We ran PBE0-D3(BJ)//ωB97X-D3(BJ) on the gas-phase dissociative ionization e⁻ + AlH3(NMe3) → AlH3 + NMe3⁺ + 2 e⁻ (remark: not checked against measurements) and found that its thermochemical threshold energy at 0 K is 8.93 eV. We ran B2GP-PLYP-D3(BJ)//ωB97X-D3(BJ) on the gas-phase DEA reaction SiHFClBr + e⁻ → SiHFCl⁻ + Br (remark: not checked against measurements) and found that its thermochemical threshold energy at 0 K is 2.08 eV.